Calculated properties

formula  symmetry  method  result
La2PdPt3Sn2  P3m1, no. 156  r2SCAN  mean Bader charge (La) 1.65 e; mean Bader charge (Pd) -0.67 e; mean Bader charge (Pt) -1.17 e; mean Bader charge (Sn) 0.44 e
YPd4CuSn2  R-3m, no. 166  r2SCAN  mean Bader basin volume (Y) 14.4 Å³; mean Bader basin volume (Pd) 19.2 Å³; mean Bader basin volume (Cu) 12.1 Å³; mean Bader basin volume (Sn) 18.8 Å³
CaAgAu  C2/m  r2SCAN  width of hyperbolic range 0.00 eV; mean interband ε2 from 800 to 2500 nm 23
Mg3Zr4  P63/m, no. 176  r2SCAN  interband ε2 (3 eV) 15; interband ε2 (5 eV) 5.1
Mn6Co5Ga  Cmmm  r2SCAN  shear modulus 99.9 GPa; Young's modulus 246 GPa; Poisson ratio 0.23; density 7.82 g/cm³; hydrostatic bulk modulus 152 GPa; universal anisotropy index 0.65
Cu5Ge  R32, no. 155  r2SCAN  elastic constant (C11) 203 GPa; elastic constant (C12) 143 GPa; elastic constant (C13) 103 GPa; elastic constant (C33) 260 GPa; elastic constant (C44) 50.7 GPa; elastic constant (C14) -2.0 GPa
K2AmP4O12  I-4, no. 82  r2SCAN  electron density of states mass 0.33 m_e; effective density of conduction states at 300 K 4.7e+18 per cm³; distance to the next conduction band of its spin 1.40 eV; distance to the conduction bottom of the other spin 0.10 eV; hole density of states mass 22 m_e; effective density of valence states at 300 K 2.5e+21 per cm³
V3Cr3Mn2  Pmmm, no. 47  r2SCAN  permittivity at 633 nm (ε1) 11; permittivity at 633 nm (ε2) 22